Crystal & Symmetry & System & Method & Remark & Result \\
\hline
gas-phase abstraction Co(tmeda)Cl2 + H → Co(CH3N(CH2)CH2CH2N(CH3)CH3)Cl2 + H2 & - & tmeda: tetramethylethylenediamine & transition-state theory with Eckart tunneling on r²SCAN-D4//ωB97X-D3(BJ) & not checked against measurements; spin-contaminated & log10 of the rate constant in cm³ molecule⁻¹ s⁻¹ (100 °C, high-pressure limit) -11.0; log10 of the rate constant in cm³ molecule⁻¹ s⁻¹ (200 °C, high-pressure limit) -11.2; log10 of the rate constant in cm³ molecule⁻¹ s⁻¹ (300 °C, high-pressure limit) -11.2; log10 of the rate constant in cm³ molecule⁻¹ s⁻¹ (400 °C, high-pressure limit) -11.3 \\
Hf5Sn3 & P6_3/mcm & relaxed using the r2SCAN functional & LAK + Boltzmann transport with a constant relaxation time & the same calculation in r2SCAN missed its lab check on Hall coefficients for a constant mean free path & ordinary weak-field Hall coefficient at 295 K (negative if electron-like) (field along a) -0.759 ×10⁻¹⁰ m³/C; ordinary weak-field Hall coefficient at 295 K (negative if electron-like) (field along c) 11.8 ×10⁻¹⁰ m³/C; ordinary weak-field Hall coefficient at 295 K (negative if electron-like) (averaged over directions) 3.42 ×10⁻¹⁰ m³/C \\
a-In–Ga–Zn–O with cation ratio In:Ga:Zn = 10:1:1 & - & O atom (of a hydroxyl; neighbours In at 2.08 Å (which has 5 O), In at 2.20 Å (6 O), In at 2.58 Å (7 O); H at 0.990 Å; 0.99 Å from the defect) at interstitial H (charge -1; as a hydroxyl; nearest metals In at 2.6 Å, In at 2.7 Å, In at 2.7 Å, In at 2.8 Å and In at 2.9 Å) & LAK ΔSCF on r²SCAN geometries & a learned potential made the glass; it may ionize in a larger cell; metals trap two of the electrons, and in HSE06 such forms are almost never as stable as charge +1; without the cell's charged background, about 0.2 eV higher per unit of positive charge & core-level O 1s binding-energy shift (relative to its element's mean in the defect-free film) 0.53 eV \\
Cu (111), bare & - & reaction [C6H6N]* + Hf(OiPr)4 → OiPr* + [C6H6N]Hf(OiPr)3 (Hf(OiPr)4 = tetraisopropoxohafnium) at a full inhibitor layer of aniline (bound by aniline → C6H6N* + ½ H2; 5.4 per nm²), surface cell area 1.48 nm², p = 10 Pa & transition-state theory on rev-vdW-DF2//r²SCAN+rVV10 & not checked against measurements; a surface atom is drawn up, over an unknown barrier; an inhibitor lifts off the surface, over an unknown barrier; an unconfirmed saddle; with estimated vibrations & log10 of the net rate per site in s⁻¹, ignoring competing reactions (150 °C) -23.2; log10 of the net rate per site in s⁻¹, ignoring competing reactions (250 °C) -18.4; log10 of the net rate per site in s⁻¹, ignoring competing reactions (350 °C) -15.1 \\
Ge-doped ZrO2 in the polar Pca2₁ phase, 12.5% of cation sites, with the dopants aggregated on neighbouring sites & - & relaxed lattice, Zr28Ge4O64 simulation cell & r²SCAN+rVV10 & - & effective coordination number of Ge 5.8; mean bond length of Ge 1.923 Å; effective coordination number of Zr 6.4; mean bond length of Zr 2.130 Å; effective coordination number of O 3.1; mean bond length of O 2.095 Å \\
Pt (111), bare & - & reaction [C2H4O]H* + MoO2Cl2 → [C2H4O]MoO2Cl* + HCl at a full inhibitor layer of ethanol (bound by EtOH → C2H5O* + ½ H2; 4.2 per nm²), surface cell area 1.67 nm² & rev-vdW-DF2//r²SCAN+rVV10 & not checked against measurements; the reference layer relaxed to a lower form; the separated products may be too high & reaction energy (from the separated reactants to the separated products) -0.04 eV \\
low quartz (silicon(IV) oxide) & - & Al_Si–Al_Si pair, charge -1, spin 1/2, about C1 symmetry, nucleus: Al with 4 O at 1.70 to 1.82 Å, part of the defect, 1.82 Å from the atom with the most spin & PBEsol on HSE06 geometries & - & quadrupole coupling eQVzz/h of ²⁷Al 9.33 MHz; net spin on the atom (in its Voronoi cell) -0.007 electrons \\
layered hexagonal (held flat) Ga0.75Sc0.25N with Gd on 12.5% of the cation sites & - & stress-free, one quasi-random Ga30Sc12Gd6N48 cell & r²SCAN+rVV10 & - & effective coordination number of N 3.9; mean bond length of N 2.048 Å \\
gas-phase dissociation SH(NEtMe)⁻ (in loosely held pieces) → SH + NEtMe⁻ & - & - & ωB97M-V//ωB97X-D3(BJ) & not checked against measurements & dissociation energy at 0 K 2.10 eV \\
C on the Si site at the (101) twin boundary in MnP-type NiSi & - & solute coverage of one atom per 1.01 nm² & PBEsol & not checked against measurements; the solute relaxes over 1 Å off that site & segregation energy from a substitutional site in bulk NiSi (negative if bound) (most stable site) -0.29 eV \\
N(CH3)2 adsorbed on C54-TiSi2(111) with Si termination & - & - & rev-vdW-DF2 & this method missed its lab check & formation energy (against CH4(g), NH3(g) and H2(g)) 0.96 eV \\
hafnium(IV) oxide (HfO2) & P2_1/c & baddeleyite cell with a < b < c and β = 100°, tensile strain along [010] under uniaxial-stress conditions & PBEsol & the same calculation in r2SCAN missed its lab check & ideal tensile strength (first peak of the true stress) 27.7 GPa \\